When the point defect V_{Zn} in tetragonal As4BeGe2Zn in I-42m, #121 is calculated with r²SCAN with HSE06 band edges, the number of singly occupied orbitals in the 0 charge state is 0.00, the number of singly occupied orbitals in the -1 charge state is 1 and the number of singly occupied orbitals in the -2 charge state is 0.00.
When the point defect V_{Si} in wurtzstannite copper zinc silicon selenide is calculated with r²SCAN with HSE06 band edges, the number of singly occupied orbitals in the -1 charge state is 3, the number of singly occupied orbitals in the -2 charge state is 2 and the number of singly occupied orbitals in the -3 charge state is 1.
We ran r²SCAN with HSE06 band edges on the point defect Vac_{O} in monoclinic vanadium pentoxide in Cc, #9 (crystallographic site 4a located at 0.52, 0.16, 0.02) (remark: further charges may be stable) and found that its number of singly occupied orbitals in the +2 charge state is 0.00 and its number of singly occupied orbitals in the +1 charge state is 1.
When a vanadium interstitial in triclinic BaO21V8 in P-1, #2 is calculated with r²SCAN with HSE06 band edges (remark: further charges may be stable), the number of singly occupied orbitals in the +5 charge state is 0.00 and the number of singly occupied orbitals in the +4 charge state is 1.
We ran r²SCAN with HSE06 band edges on the point defect N_{O} in monoclinic AsFHg2O4 in C2/c, #15 (crystallographic site 8f, atomic coordinates (0.2, 0.34, 0.68)) and found that its number of singly occupied orbitals in the 0 charge state is 1 and its number of singly occupied orbitals in the -1 charge state is 0.00.
When interstitial La in La3AlO6 in Cmc21 is calculated with r²SCAN with HSE06 band edges, the number of singly occupied orbitals in the +3 charge state is 0.00, the number of singly occupied orbitals in the +2 charge state is 1, the number of singly occupied orbitals in the +1 charge state is 0.00, the number of singly occupied orbitals in the 0 charge state is 1 and the number of singly occupied orbitals in the -1 charge state is 0.00.
We ran r²SCAN+rVV10 with HSE06 band edges on the point defect V_{Bi} in trigonal Bi2CaMg2 in P-3m1, #164 and found that its number of singly occupied orbitals in the +1 charge state is 0.00, its number of singly occupied orbitals in the 0 charge state is 1 and its number of singly occupied orbitals in the -1 charge state is 0.00.
When the point defect V_{S} in orthorhombic AgNbRb2S4 in Fddd, #70 is calculated with r²SCAN+rVV10 with HSE06 band edges (remark: further charges may be stable), the number of singly occupied orbitals in the +1 charge state is 1 and the number of singly occupied orbitals in the 0 charge state is 0.00.
When the point defect N_{Se} in 2H-molybdenum diselenide is calculated with r²SCAN+rVV10 with HSE06 band edges (remark: The perfect crystal gains by a distortion that a defect or a carrier set off in another calculation, so it is probably unstable at 0 K, and these numbers are for the undistorted form), the number of singly occupied orbitals in the 0 charge state is 1 and the number of singly occupied orbitals in the -1 charge state is 0.00.
We ran r²SCAN+rVV10 with HSE06 band edges on the point defect V_{Ga} in cubic ordered GaSb0.75As0.25 in P-43m, #215 (remark: further charges may be stable) and found that its number of singly occupied orbitals in the -1 charge state is 0.00 and its number of singly occupied orbitals in the -2 charge state is 1.
We ran r²SCAN+rVV10 with HSE06 band edges on Cl on O's site in C4H4CaO6 in C2/c (site 8f at 0.1 0.46 0.8) and found that its number of singly occupied orbitals in the +1 charge state is 0.00, its number of singly occupied orbitals in the 0 charge state is 1 and its number of singly occupied orbitals in the -1 charge state is 0.00.
When the point defect S_{i} in rhombohedral ErNaS2 in R-3m, #166 is calculated with r²SCAN with HSE06 band edges, the number of singly occupied orbitals in the +2 charge state is 0.00, the number of singly occupied orbitals in the +1 charge state is 1, the number of singly occupied orbitals in the 0 charge state is 0.00 and the number of singly occupied orbitals in the -2 charge state is 0.00.